the L12 CoPt3(111) surface was studied in PET-MAD, on structures that it relaxed and DFT didn't (remark: on (111), C next to Co, H to Pt), where its machine-learned force field (MLFF) energy of side-by-side CH4 dissociation products at MLFF-optimized geometries equals 0.01 eV.

Within PET-MAD, on structures that it relaxed and DFT didn't, the L12 MnPt3(111) surface (remark: on (111), C next to Mn, H to Pt) is found to have a machine-learned force field (MLFF) energy of side-by-side CH4 dissociation products at MLFF-optimized geometries of -0.06 eV.